First-principles data

We ran HSE06 on an O atom (bonded to 1 H at 1.04 Å and 2 Ga at 1.84 to 1.98 Å; bonded to the added H; 4.6 Å into the amorphous InGaZnO4 from the interface) at a Ga vacancy with added 3 H (charge 0; 3.0 Å into the amorphous InGaZnO4 from the interface) in a stack of amorphous SiO2 on amorphous InGaZnO4 (remark: one small model of the interface; includes a wider rearrangement of the stack; an unsure alignment; atoms move off their sites) and found that its O IAO charge (ground state) is -0.76 e.
We ran HSE06 on an O atom (bonded to 1 Al at 1.77 Å and 2 In at 2.02 to 2.15 Å; 3.1 Å from the defect's centre; 2.0 Å into the amorphous InGaZnO4 from the interface) at an O vacancy with added S (charge 0; 1.6 Å into the amorphous InGaZnO4 from the interface) in a stack of amorphous Al2O3/amorphous InGaZnO4 heterostructure (remark: one small model of the interface) and found that its O IAO charge (ground state) is -0.89 e.